First-principles data

Within r²SCAN, ordered Mg0.2Zn0.8 (I4/m, No. 87) (lattice fixed to that of MgAl4) is found to have an avg. NN distance r_NN of 2.782 Å and an average of the 12 shortest interatomic distances from the Zn site of 2.885 Å.

Within WC, SnSi2 (I-4m2, No. 119) (under biaxial strain of -2% in the (001) plane) is found to have a calculated electronic band gap of 0.17 eV.

Cs2PdH2 (I4/mmm, No. 139) was studied in HSE06, where its length of lattice vector a equals 4.544 Å, its unit cell dimension c equals 13.49 Å, its ρ_calc equals 4.461 g/cm³, its avg. NN distance r_NN equals 2.297 Å and its average bond length from Pd to its 2 closest atoms equals 1.697 Å.

NbCd3 (Pm-3m, No. 221) was studied in N12 (remark: without LO-TO splitting), where its highest Γ-point phonon frequency equals 182 1/cm.